Simulation summary

rhombohedral TlAgLi2Cl6 [No. 146], Ti_{Tl} defect, 1-in-4 replacement | DFT (LDA) (remark: doubtful: it includes the strain energy of another functional's geometry) | substitution energy E_sub -3.74 eV
cubic Si [No. 206], Zn_{Si} defect, 1-in-64 replacement | DFT-PBEsol | substitution energy E_sub 0.73 eV
TiPd2 [I4/mmm], Ni substituting for Pd, 1 in 18 | PET-OMat-S (machine-learned potential) | substitution energy E_sub 0.43 eV
hexagonal Ta [No. 194], Ti_{Ta} defect (16-fold site), 1-in-36 replacement | DFT-r2SCAN | substitution energy E_sub 0.67 eV